Computed values

Compound, Space group, System, Theory, Remark, Average outward displacement of the defect's nearest neighbors [Å], max. displacement of host atoms [Å]
FFeO3Se, "P21/c, no. 14", "Se_Fe^{×} defect, 48-atom cell", DFT-r2SCAN, not the ground state, 0.051, 0.386
BiCa2CdSb, "Cmc21, no. 36", "Va_Cd^{×} defect, 30-atom cell", DFT-r2SCAN, -, -0.090, 0.353
CdHg3Se2Te2, "R3m, no. 160", "Va_Hg^{×} defect (next to 4 Se), 32-atom cell", DFT-r2SCAN, -, -0.163, 0.221
S4Se3Zn7, "R3, no. 146", "Se_S^{×} defect (site 1 of 2), 28-atom cell", DFT-HSE06, -, 0.086, 0.088
AgCs3F4, "Immm, no. 71", "Va_Cs^{×} defect (8-fold site), 32-atom cell", DFT-r2SCAN, -, 0.194, 0.246
Sc2IrAl, P4/mmm, "neutral Al vacancy, 32-atom cell", DFT-r2SCAN, -, -0.035, 0.099
Pd3Pt5, "P4/mmm, no. 123", "Va_Pd^{×} defect (site 2 of 2), 32-atom cell", DFT-r2SCAN, -, -0.040, 0.065
P3Pd4SbSr2, "P-4m2, no. 115", "Va_Pd^{×} defect (site 3 of 3), 30-atom cell", DFT-r2SCAN, -, -0.001, 0.385
CdMgTe4Zn2, "Pm, no. 6", "Zn_Cd^{×} defect, 32-atom cell", DFT-r2SCAN, -, -0.147, 0.158
GeSi13, "Cm, no. 8", "Va_Si^{×} defect (site 13 of 13), 28-atom cell", DFT-PBEsol, -, -0.233, 0.401
Ga3In2P5, "C2, no. 5", "Va_Ga^{×} defect (site 2 of 2), 30-atom cell", DFT-r2SCAN, -, -0.148, 0.241
MnSb2Sc3Zr3, "P-62m, no. 189", "Va_Sb^{×} defect, 27-atom cell", DFT-r2SCAN, -, 0.007, 0.113
As3SSn4, "Cmmm, no. 65", "Sn_As^{×} defect (site 1 of 2), 32-atom cell", DFT-r2SCAN, -, 0.095, 0.105
GaIn7S4Se4, "P1, no. 1", "Va_In^{×} defect (site 3 of 7), 32-atom cell", rVV10, -, -0.369, 1.628
Ta3W13, "Amm2, no. 38", "Va_W^{×} defect (site 1 of 7), 32-atom cell", DFT-r2SCAN, -, -0.038, 0.071
CN4TiW4, "Amm2, no. 38", "Va_C^{×} defect, 50-atom cell", DFT-r2SCAN, -, 0.037, 0.048